When the bimolecular gas-phase abstraction step H + IrCl(CO)3 → Ir(CO)3 + HCl is calculated with PBE0-D3(BJ)//ωB97X-D3(BJ) (remark: the same calculation in ωB97M-V missed its lab check on transition metals' reaction enthalpies; strong spin-orbit coupling is left out), the enthalpy change of the reaction at 298 K is -43.2 kJ/mol.
When the gas-phase protolysis Ru(EtCp)(dmpd) + HCl → Ru(EtCp)Cl + Hdmpd (Hdmpd: 2,4-dimethyl-1,3-pentadiene, dmpd: 2,4-dimethylpentadienyl) is calculated with ωB97M-V//ωB97X-D3(BJ) (remark: this method missed its lab check on transition metals' reaction enthalpies), the enthalpy change of the reaction at 298 K is 108.1 kJ/mol, the reaction Gibbs energy Δ_rG at 100 °C and 1 bar is 73.5 kJ/mol, the reaction Gibbs energy Δ_rG at 200 °C and 1 bar is 64.9 kJ/mol, the reaction Gibbs energy Δ_rG at 300 °C and 1 bar is 56.7 kJ/mol and the reaction Gibbs energy Δ_rG at 400 °C and 1 bar is 48.8 kJ/mol.
When the gas-phase insertion NbH3Cp2 + SiH2 → NbH2(SiH3)Cp2 is calculated with PW6B95-D3(BJ)//ωB97X-D3(BJ) (remark: the same calculation in ωB97M-V missed its lab check on transition metals' reaction enthalpies), the enthalpy change of the reaction at 298 K is -284.9 kJ/mol.
We ran RPBE//PBE0-D3(BJ) on the gas-phase reaction AlH2Cp → AlHCp + H (remark: not checked against measurements) and found that its reaction enthalpy Δ_rH at T = 298 K is 300.5 kJ/mol.